First-principles data

K₂ScInO₄ (space group No. 164), 1/1 SL by PBEsol -> orientationally averaged effective hole mass (harmonic average) 1.185 mₑ, median photon energy hν for optical transitions 8.042 eV
SrPbH₂O₂ClBr (space group No. 156), 1/1 SL by r2SCAN -> ΔHf -1.8 eV atom⁻¹
Hf₆FeSe₂ (space group No. 189) by SCAN+rVV10 -> computed energy band gap 0.0 eV
Co₄CuAg (space group No. 123), 1/1 SL by WC -> volume 12 Å^3/atom
Sc4Mn2Fe2Si3Ge (space group Pm), 2 + 2 superlattice by PET-OMat-S (machine-learned potential) -> bulk modulus B0 109 GPa
Sc₃TiNiPt (space group No. 51), 2/2 SL by r2SCAN -> ΔHf -0.6 eV atom⁻¹
SrCaIr₂ (space group No. 26) by PET-OMAD-S (machine-learned potential) -> bulk modulus B0 69 GPa
MoCo₄Pt (space group No. 216) by r²SCAN+rVV10 (remark: doubtful) -> net magnetic moment μ 1.1 μB per atom
CdTiGa2 (space group P4/mmm) by HSE06 -> C33 190.4 GPa, C44 41.28 GPa, Poisson's ratio (Voigt–Reuss–Hill average) 0.276, speed of sound (longitudinal, polycrystalline) 4.827 km s⁻¹, isotropic aggregate VS 2.683 km s⁻¹, Debye temperature (elastic) 347.6 K
InHS (space group P-1) by mBEEF (remark: doubtful: it includes the strain energy of another functional's geometry) -> ΔHf -0.4 eV atom⁻¹
Nb₄Mn₃Fe (space group No. 47) by r2SCAN -> net magnetic moment μ 0.1 μB per atom
CaMgSbI, sheet, two layers, turned 180°, I over Ca by r²SCAN+D3(BJ) -> electron affinity 3.6 eV
Hf₄Cr₂ZnCd (space group No. 47), 1/1 SL by r2SCAN -> volume 18 Å^3/atom
Ta₂NbW₃ (space group No. 166) by PET-OMAD-S (machine-learned potential) -> C44 75.87 GPa, max. Γ phonon freq. (computed cell) 347.5 1/cm, Poisson's ratio (Voigt–Reuss–Hill average) 0.340, speed of sound (longitudinal, polycrystalline) 4.656 km s⁻¹, isotropic aggregate VS 2.295 km s⁻¹, Debye temperature (elastic) 296.9 K
Ti₃Zn (space group No. 221) by PBEsol+DMFT -> max. long-lived d moment (PM state) 0.264 μ_B, highest instantaneous on-site magnetic moment of the d electrons 1.719 μ_B, m*/m_band 1.285
Zr₂Fe (space group No. 139) by PBEsol -> density ρ 7.532 g/cm³, average nearest-neighbor distance 2.725 angstrom, cell length a 3.181 angstrom, length of lattice vector c 10.39 angstrom, mean bond length at the Zr site for 14-fold coordination 3.050 angstrom
Zn₂SSe (space group No. 122) by HSE06 -> cell length a 5.563 angstrom, length of lattice vector c 11.12 angstrom, density ρ 4.668 g/cm³, average nearest-neighbor distance 2.384 angstrom, mean bond length at the S site for 4-fold coordination 2.358 angstrom
VCoGe2 (space group P4/nmm) by GAM -> volume 13 Å^3/atom
CuPtCo₂O₄ (space group No. 10), 1/1 SL by SevenNet-l3i5 (machine-learned potential) -> volume 11 Å^3/atom
FeB-type titanium monosilicide by PBEsol -> mean density of states in a window of roughly ±0.4 eV centred on EF 0.400 states/eV per atom
CuInSeS (space group No. 81), 2/2 SL by PBEsol -> ΔHf -0.5 eV atom⁻¹
UCo₂Pt₂Sn (space group No. 44), 1/1 SL by PBEsol (remark: doubtful) -> mean density of states in a window of roughly ±0.4 eV centred on EF 1.344 states/eV per atom, spin polarization near the Fermi level 47.37 %, max. atomic spin moment ms 1.254 μ_B
La₂C₂N₄BrCl (space group No. 2), 2/2 SL by SevenNet-0 (machine-learned potential) -> volume 17 Å^3/atom
Zn₂VSe₂S₂ (space group No. 5), 1/1 SL by r2SCAN -> ΔHf -0.8 eV atom⁻¹